{"formula": "Mg3ZrCu8", "sg": "P3m1", "case": "(10-11) face", "xc": "r2SCAN meta-GGA", "surface energy γ [J m-2]": 1.6}
{"formula": "Ca2NiCoN2", "sg": "P4_2/mnm", "xc": "r2SCAN meta-GGA", "E_f [eV per atom]": -0.7}
{"formula": "BaSBr", "sg": "Immm", "xc": "r2SCAN meta-GGA", "D_calc [g cm⁻³]": 3.88, "energy relative to the most stable decomposition products [meV atom⁻¹]": 17, "energy of cohesion [eV per atom]": 4.20}
{"formula": "TaSe4", "sg": "P4/mcc", "case": "(100) face", "xc": "r2SCAN meta-GGA", "workfunction [eV]": 5.4}
{"formula": "ordered BiSbTe1.5Se1.5", "sg": "R3m", "xc": "r²SCAN+rVV10", "D_calc [g cm⁻³]": 6.86, "energy relative to the most stable decomposition products [meV atom⁻¹]": 2, "energy of cohesion [eV per atom]": 2.92}
{"formula": "zircon-type ScAsO4", "sg": "I41/amd", "xc": "r²SCAN+rVV10", "D_calc [g cm⁻³]": 4.45, "energy relative to the most stable decomposition products [meV atom⁻¹]": -109, "energy of cohesion [eV per atom]": 5.61}
{"formula": "Lu2Cu2Sn", "sg": "P4/mbm", "case": "(221) surface", "xc": "r2SCAN meta-GGA", "surface energy γ [J m-2]": 1.3}
{"formula": "Cd2Ti3O8", "sg": "C2/m", "xc": "HSE06 hybrid DFT", "V/N [Å3/atom]": 12}
{"formula": "NiSi8As8S7", "sg": "P1", "xc": "r²SCAN+rVV10", "D_calc [g cm⁻³]": 3.48, "energy relative to the most stable decomposition products [meV atom⁻¹]": 166, "energy of cohesion [eV per atom]": 3.97}
{"formula": "Sr6La2Al5Ta3O24", "sg": "R-3m", "case": "neutral Al vacancy, Al-rich conditions", "xc": "r2SCAN meta-GGA", "E_form [eV]": 12.4}
{"formula": "SrAu2SnSe4", "sg": "I222", "xc": "HSE06+D3", "V/N [Å3/atom]": 26}
{"formula": "Ti15MnSi16", "sg": "Cm", "xc": "DFT-LDA", "remark": "the magnetic order is undecided", "maximum local magnetic moment [μ_B]": 1.72, "magnetisation μ_0M [T]": 0.00, "abs((N_↑ − N_↓)/(N_↑ + N_↓)) at E_F [%]": 0.00, "energy of the lowest non-ferromagnetic order relative to the ferromagnetic state [meV per magnetic atom]": -3}
{"formula": "Pd4Ge", "sg": "P-1", "xc": "DFT (PBEsol)", "E_f [eV per atom]": -0.4}
{"formula": "wolframite InTaO4", "sg": "P2/c", "xc": "G0W0 with spin-orbit coupling", "computed band gap [eV]": 5.7}
{"formula": "ZrFe3", "sg": "P63/mmc", "xc": "r²SCAN+rVV10", "E_f [eV per atom]": -0.1}
{"formula": "Rh2HfSi", "sg": "Cmcm", "case": "(130) surface", "xc": "RPBE", "RPBE-calculated hydrogen adsorption energy ΔE_H* [eV]": -0.652, "CO adsorption energy (RPBE) [eV]": -1.67, "RPBE adsorption energy difference ΔE_H − ΔE_CO [eV]": 1.02}
{"formula": "Pr2NiGa12", "sg": "P4/nbm", "case": "(110) face, NSP calculation", "xc": "r2SCAN meta-GGA", "surface energy γ [J m-2]": 0.9}
{"formula": "TlPt2Se3", "sg": "P-3m1", "xc": "HSE06 hybrid DFT", "computed minimum direct band gap [eV]": 0.86, "computed band-gap energy (incl. SOC) [eV]": 0.46}
{"formula": "Cu2CdSnSeS3", "sg": "Cm", "case": "interstitial Mg", "xc": "the study of a defect (r²SCAN, against HSE06's band edges)", "defect formation enthalpy at mid-gap E_F under the growth conditions most favourable to the defect [eV]": 2.16, "ΔE_f of the interstitial (E_F at mid-gap, μ of the pure element) [eV]": -0.37}
{"formula": "Sr2Pd2Sn", "sg": "C2/c", "xc": "r²SCAN+rVV10", "total magnetic moment per atom [μ_B/atom]": 0.0}
{"formula": "CrSnO2", "sg": "R-3m", "case": "(01-12) face", "xc": "r2SCAN meta-GGA", "workfunction [eV]": 3.8}
{"formula": "thenardite-type Cd2SiO4", "xc": "r²SCAN+rVV10", "total magnetic moment per atom [μ_B/atom]": 0.0}
{"formula": "Cu2ZnSiSe4", "sg": "Pmn21", "case": "pair: Cu Zn", "xc": "PET-MAD scaled to r²SCAN, in a cluster expansion on structures that the potential relaxed and DFT didn't", "order–disorder transition temperature from an MLIP-based cluster expansion scaled to DFT [K]": 330, "temperature of complete disorder from a cluster expansion fitted to a machine-learned potential and scaled to DFT [K]": 330, "antisite defect fraction x_AS(1000 K) from a DFT-scaled MLFF cluster expansion [%]": 66.7, "ordering energy from an MLIP-based cluster expansion, scaled to DFT [meV atom⁻¹]": 11}
{"formula": "3C-SrIrO3", "case": "(110) face", "xc": "r2SCAN meta-GGA", "surface energy γ [J m-2]": 1.2}
{"formula": "Pb15ZnTe16", "sg": "Im-3m", "xc": "HSE06 hybrid DFT", "total magnetic moment per atom [μ_B/atom]": 0.0}
{"formula": "Cu3Au-type Zr3In", "xc": "r2SCAN meta-GGA", "elongation of the equilibrium crystal shape": 1, "flatness of the Wulff polyhedron": 1, "area fraction of the dominant facet family in the Wulff shape [%]": 36, "weighted surface energy of the Wulff shape [J m-2]": 1.738, "E_form (5 nm NP) [eV per atom]": 0.003, "sphericity (Wulff construction)": 0.96}
{"formula": "CdTa2O6", "sg": "Pbcn", "xc": "r²SCAN+rVV10", "V/N [Å3/atom]": 12}
{"formula": "LuPt2Si", "sg": "Pnma", "case": "(201) face", "xc": "DFT (PBEsol)", "surface energy γ [J m-2]": 1.7}
{"formula": "Y2ScN3", "sg": "P-3m1", "case": "anion: N", "xc": "r2SCAN meta-GGA", "ΔE_hydrolysis (to NH3) [eV per H₂O]": -1.83}
{"formula": "Ta2Cr3Si", "sg": "P63/mmc", "xc": "r2SCAN meta-GGA", "specific surface energy of the easiest face in its most favourable termination [J m-2]": 2.84}
{"formula": "Hf5TaC6", "sg": "C2/m", "case": "(10-1) surface", "xc": "r2SCAN meta-GGA", "surface energy γ [J m-2]": 1.8}
{"formula": "K2TiTeO6", "sg": "R3", "xc": "r²SCAN+rVV10", "modulus of rigidity (G) [GPa]": 37, "Young's modulus E [GPa]": 98}